At the G0W0 with spin-orbit coupling level, Sr2NBr (R-3m, rhombohedral) shows a calculated bandgap energy of 3.2 eV.